[r²SCAN] Ac(OH)2Cl (P21/m): average QTAIM charge of Ac = 2.35 e, average QTAIM charge of O = -1.34 e, average QTAIM charge of H = 0.57 e, average QTAIM charge of Cl = -0.80 e
[r²SCAN] ZrCoRhGa (F-43m): average QTAIM charge of Zr = 1.59 e, average QTAIM charge of Co = -0.39 e, average QTAIM charge of Rh = -1.27 e, average QTAIM charge of Ga = 0.07 e
[r2SCAN+U+rVV10] rubidium nickel manganese chloride (Rb2NiMnCl6) (R-3m): average QTAIM charge of Rb = 0.88 e, average QTAIM charge of Ni = 1.16 e, average QTAIM charge of Mn = 1.46 e, average QTAIM charge of Cl = -0.73 e
[r2SCAN+rVV10] Sn2GeTe3 (P-3m1): average QTAIM charge of Sn = 0.68 e, average QTAIM charge of Ge = 0.44 e, average QTAIM charge of Te = -0.60 e
[r²SCAN] Fr2TlZrOF5 (I4mm): average QTAIM charge of Fr = 0.92 e, average QTAIM charge of Tl = 0.83 e, average QTAIM charge of Zr = 2.73 e, average QTAIM charge of O = -1.29 e, average QTAIM charge of F = -0.82 e
[r²SCAN] scheelite-type hafnium silicate: average QTAIM charge of Hf = 2.80 e, average QTAIM charge of Si = 3.32 e, average QTAIM charge of O = -1.53 e
[r²SCAN] Y-Mg-Rh compound YMgRh (Pnma): average QTAIM charge of Y = 1.57 e, average QTAIM charge of Mg = 1.41 e, average QTAIM charge of Rh = -2.98 e
[r2SCAN+U] Cs2PuI4Br2 (C2/m): average QTAIM charge of Cs = 0.86 e, average QTAIM charge of Pu = 1.95 e, average QTAIM charge of I = -0.59 e, average QTAIM charge of Br = -0.64 e
[r2SCAN+rVV10] rubidium thallium antimonide (Rb2TlSb2) (C2/m): average QTAIM charge of Rb = 0.74 e, average QTAIM charge of Tl = -0.01 e, average QTAIM charge of Sb = -0.73 e
[r²SCAN] Ti2Cr4C3As3 (C2/c): average QTAIM charge of Ti = 1.63 e, average QTAIM charge of Cr = 1.15 e, average QTAIM charge of C = -1.70 e, average QTAIM charge of As = -0.93 e
[r²SCAN] Sc4SiSb (C2/c): average QTAIM charge of Sc = 1.10 e, average QTAIM charge of Si = -2.21 e, average QTAIM charge of Sb = -2.18 e
[r²SCAN] strontium palladium platinum nitride (Sr6Pd2PtN) (P21/c): average QTAIM charge of Sr = 1.28 e, average QTAIM charge of Pd = -1.86 e, average QTAIM charge of Pt = -1.93 e, average QTAIM charge of N = -2.02 e